Simulation summary

Formula & Space group & Case & Functional & Remark & Result & experiment \\
\hline
HfBe$_{2}$ & P6/mmm, no. 191 & - & r2SCAN & - & cell parameter a 3.780 Å; c-axis lattice parameter 3.167 Å & a = 3.788, c = 3.168 Å (AlB2 type) \\
Al$_{39}$MgMo$_{8}$ & C2, no. 5 & - & r2SCAN & - & cell parameter a 16.89 Å; length of lattice vector b 9.759 Å; c-axis lattice parameter 8.863 Å & - \\
TiMnAgS$_{4}$ & Imma, no. 74 & In at the Ti position (In$_\text{Ti}$), 1 out of 4 & PBEsol & - & cell parameter a 7.188 Å; length of lattice vector b 7.151 Å; c-axis lattice parameter 10.10 Å; average distance from the impurity site to the 6 nearest atoms 2.595 Å; change in average atomic volume 1.477 % & - \\
RhSi2 & C2/m & Ni substituting for Rh, 1 in 12 & PBEsol & - & cell parameter a 5.565 Å; length of lattice vector b 10.99 Å; c-axis lattice parameter 5.566 Å; average distance from the impurity site to the 9 nearest atoms 2.427 Å; change in average atomic volume -0.941 % & - \\
ZnSn$_{2}$Mg$_{3}$O$_{6}$ & Pm, no. 6 & - & rVV10 & - & cell parameter a 3.769 Å; length of lattice vector b 4.204 Å; c-axis lattice parameter 10.08 Å & - \\
TaNbVW & - & (110) film, about 11 Å thick & PBEsol & - & cell parameter a 4.487 Å; length of lattice vector b 6.345 Å; average nearest-neighbour interatomic distance 2.690 Å; vertical distance between the top and bottom atoms 8.907 Å & - \\
Pt$_{2}$La$_{7}$Te$_{2}$ & Imm2, no. 44 & Zr at the La position (Zr$_\text{La}$) (3-fold site), 1 out of 21 & r2SCAN & - & cell parameter a 4.126 Å; length of lattice vector b 16.84 Å; c-axis lattice parameter 10.04 Å; average distance from the impurity site to the 3 nearest atoms 3.148 Å; change in average atomic volume -1.210 % & - \\
AlZr$_{6}$O & R$\bar{3}$, no. 148 & - & r2SCAN & - & cell parameter a 8.478 Å; c-axis lattice parameter 7.645 Å; mass per unit volume 6.179 g/cm^3; average nearest-neighbour interatomic distance 2.373 Å; shortest nearest-neighbor distance 2.273 Å & - \\
Co$_{9}$Mg$_{2}$Ca & R$\bar{3}$m, no. 166 & - & PBEsol & - & cell parameter a 4.827 Å; c-axis lattice parameter 23.19 Å & - \\
GaCoMo & I4mm, no. 107 & - & PBEsol & - & cell parameter a 2.760 Å; c-axis lattice parameter 10.12 Å & - \\
AgPt$_{3}$ & I4/mmm, no. 139 & - & r2SCAN & - & cell parameter a 3.965 Å; c-axis lattice parameter 7.962 Å & - \\
VBaO$_{3}$Cl & Pnma, no. 62 & F at the O position (F$_\text{O}$) (2-fold site), 1 out of 24 & HSE06 & - & cell parameter a 10.56 Å; length of lattice vector b 5.259 Å; c-axis lattice parameter 7.445 Å; mean separation between the doped site and its nearest neighbour (NN) 1.761 Å; change in average atomic volume 0.179 % & - \\
GaInSc$_{2}$N$_{4}$ & R3m, no. 160 & Sn at the In position (Sn$_\text{In}$), 1 out of 4 & r2SCAN & - & cell parameter a 3.167 Å; c-axis lattice parameter 30.84 Å; average distance from the impurity site to the 6 nearest atoms 2.225 Å; change in average atomic volume -0.245 % & - \\
FeSi$_{2}$ & P4/mmm, no. 123 & Bi at the Si position (Bi$_\text{Si}$), 1 out of 16 & r2SCAN & - & cell parameter a 2.753 Å; c-axis lattice parameter 5.153 Å; average distance from the impurity site to the 5 nearest atoms 2.590 Å; change in average atomic volume 6.406 % & - \\
ScAlN2 & P4mm & Ca substituting for Sc (site 1 of 3), 1 in 12 & r2SCAN & - & cell parameter a 3.079 Å; c-axis lattice parameter 12.78 Å; average distance from the impurity site to the 6 nearest atoms 2.243 Å; change in average atomic volume 1.163 % & - \\
Sn$_{2}$Sb$_{2}$STe$_{4}$ & P$\bar{3}$m1, no. 164 & - & r2SCAN+rVV10 & - & cell parameter a 4.286 Å; c-axis lattice parameter 17.32 Å & - \\
AlIr$_{2}$Y$_{3}$Mg$_{3}$ & P31m, no. 157 & Co at the Ir position (Co$_\text{Ir}$), 1 out of 6 & r2SCAN & - & cell parameter a 7.284 Å; c-axis lattice parameter 4.177 Å; average distance from the impurity site to the 9 nearest atoms 2.932 Å; change in average atomic volume -0.295 % & - \\
CoTaSi & F$\bar{4}$3m, no. 216 & W at the Ta position (W$_\text{Ta}$), 1 out of 8 & r2SCAN & - & cell parameter a 5.582 Å; average distance from the impurity site to the 4 nearest atoms 2.376 Å; change in average atomic volume -0.541 % & - \\
InAuSc & P6$_{3}$/mmc, no. 194 & - & r2SCAN & - & cell parameter a 4.812 Å; c-axis lattice parameter 6.035 Å; mass per unit volume 9.789 g/cm^3; average nearest-neighbour interatomic distance 2.858 Å; shortest nearest-neighbor distance 2.778 Å & - \\
Sr2Au5Al5 & Pmmm & - & r2SCAN & - & cell parameter a 4.343 Å; length of lattice vector b 5.562 Å; c-axis lattice parameter 9.957 Å & - \\
PdRh$_{4}$Ti$_{3}$ & P4/mmm, no. 123 & - & r2SCAN & - & cell parameter a 4.194 Å; c-axis lattice parameter 6.671 Å; mass per unit volume 9.365 g/cm^3; average nearest-neighbour interatomic distance 2.638 Å; average distance between Pd and its 12 nearest neighbours 2.834 Å & - \\
La6CuSe5 & C2/m & - & r2SCAN & - & cell parameter a 7.493 Å; length of lattice vector b 12.96 Å; c-axis lattice parameter 7.482 Å; mass per unit volume 6.266 g/cm^3; average nearest-neighbour interatomic distance 3.028 Å; conventional unit-cell parameter β 109.5 deg & - \\
MAX-phase V$_{2}$CGe & - & - & r2SCAN & - & cell parameter a 3.001 Å; c-axis lattice parameter 12.04 Å; mass per unit volume 6.599 g/cm^3; average nearest-neighbour interatomic distance 2.177 Å; shortest nearest-neighbor distance 2.035 Å & a = 3, c = 12.25 Å (MAX phase), density 6.49 g/cm³ (theoretical density from lattice parameters) \\
Na4Ag2PSb & Amm2 & Si substituting for Sb, 1 in 4 & r2SCAN & - & cell parameter a 5.644 Å; length of lattice vector b 8.878 Å; c-axis lattice parameter 7.516 Å; average distance from the impurity site to the 2 nearest atoms 2.478 Å; change in average atomic volume -1.504 % & - \\
HfCuP$_{2}$ & P4/nmm, no. 129 & Zn at the Cu position (Zn$_\text{Cu}$), 1 out of 8 & r2SCAN & - & cell parameter a 3.581 Å; c-axis lattice parameter 9.297 Å; average distance from the impurity site to the 8 nearest atoms 2.497 Å; change in average atomic volume 0.659 % & - \\
Li$_{2}$KAs & R$\bar{3}$m, no. 166 & Ge at the As position (Ge$_\text{As}$), 1 out of 16 & r2SCAN & - & cell parameter a 4.432 Å; c-axis lattice parameter 16.81 Å; average distance from the impurity site to the 6 nearest atoms 2.613 Å; change in average atomic volume 0.701 % & - \\
AlMo$_{6}$Ti & Pm$\bar{3}$, no. 200 & Si at the Al position (Si$_\text{Al}$), 1 out of 4 & r2SCAN & - & cell parameter a 4.982 Å; average distance from the impurity site to the 12 nearest atoms 2.758 Å; change in average atomic volume -0.423 % & - \\
AgSn4Sb5 & I4/mmm & Ge substituting for Sn (site 2 of 2), 1 in 20 & r2SCAN & doubtful: the cells may differ in a second way, such as a distortion that only some of them made, so their differences needn't come from the stated change & cell parameter a 4.309 Å; c-axis lattice parameter 29.95 Å; change in average atomic volume -0.131 % & - \\
ZrSSe & P6$_{3}$mc, no. 186 & Bi at the S position (Bi$_\text{S}$), 1 out of 8 & r2SCAN+D3(BJ) & - & cell parameter a 3.731 Å; c-axis lattice parameter 12.46 Å; average distance from the impurity site to the 3 nearest atoms 3.030 Å; change in average atomic volume 2.344 % & - \\
Rh$_{2}$CrSe$_{4}$ & P$\bar{1}$, no. 2 & Mn at the Rh position (Mn$_\text{Rh}$), 1 out of 8 & r2SCAN & - & cell parameter a 3.673 Å; length of lattice vector b 6.480 Å; c-axis lattice parameter 6.723 Å; average distance from the impurity site to the 7 nearest atoms 2.675 Å; change in average atomic volume 0.444 % & - \\
HfAuCu4 & F-43m & - & r2SCAN & - & cell parameter a 6.889 Å & - \\
PdCoFe$_{2}$ & P4/mmm, no. 123 & Rh at the Co position (Rh$_\text{Co}$) (14-fold site), 16.7% Rh doping & PBEsol & - & cell parameter a 2.721 Å; c-axis lattice parameter 19.96 Å; average distance from the impurity site to the 14 nearest atoms 2.639 Å; change in average atomic volume 1.530 % & - \\